Compound, Space group, Case, Method, Result
GeSc2STe3, R3m, -, rVV10, frequency of the lowest Γ-point optical mode (negative values denote imaginary frequencies) 33.03 cm-1
AuIn3As2Te2, P-4m2, -, BEEF-vdW, mean atomic volume 32.8 Å^3/atom
Rh2Cu, I4/mmm, with the lattice vectors of Au2Cu, HISS, calculated bandgap energy 0.00 eV
KLaS2, R-3m, -1.5% uniaxial strain along [1-100], SOGGA, frequency of the lowest Γ-point optical mode (negative values denote imaginary frequencies) 96.61 cm-1